Calculated properties

## vapor-phase oxidative addition (OA) step Pt(CH3)2(CO) + SiH2Cl2 → Pt(SiH2Cl)(CH3)2Cl(CO)
ωB97X-D3(BJ) results
Hirshfeld charge of Pt in the first reactant: 0.26 e
Si–Cl bond length (reacting bond, second reactant): 2.04 Å
Mayer bond index for the Si-Cl bond that reacts in the second reactant: 1.18
Hirshfeld (stockholder) charge of silicon in the second reactant: 0.35 e